DFT results

| Formula | Symmetry | Case | Functional | Remark | Result |
|---|---|---|---|---|---|
| La8SnBi4Te3 | R-3m | indium replacing bismuth (InBi) (site 1 of 2), 1 in 8 | DFT-LDA | - | density of states within about 0.4 eV of the Fermi energy 0.356 states/eV per atom |
| beta-Al2TiO5 | Cmcm | nickel replacing aluminum (NiAl), 12.5% Ni | r²SCAN | doubtful: the run may have ended in a false, metastable or unconverged electronic or spin state | lattice parameter a 3.600 Å; lattice constant b 9.398 Å; c lattice constant 9.699 Å; ⟨d⟩ from the doped site to its 6 NNs 1.993 Å; relative change in volume per atom 1.051 % |
| NbW3Se6Te2 | P3m1 | - | optB88-vdW | - | density of states within about 0.4 eV of the Fermi energy 0.270 states/eV per atom |
| Sc8FeCu2 | C2/m | (110) surface, 13.4 Å film | BEEF-vdW | doubtful: it includes the strain energy of another functional's geometry | surface energy 1.39 J/m2 |
| Nb6WMo5 | Immm | (001) surface, 6.8 Å film | r²SCAN | - | surface energy 2.82 J/m2 |
| WMoRuPt | Pmmm | - | r²SCAN | - | calculated energy gap 0.00 eV |
| Pt4Ni3PdGe4 | I-42m | - | PET-OMat-S (machine-learned potential) | - | ΔEf -0.37 eV atom⁻¹ |
| NbPt6Ni2 | - | (100)-cut slab, about 11 Å thick (on the ordered crystal's own axes), with Ir for the outermost Pt | r²SCAN | - | workfunction 5.09 eV |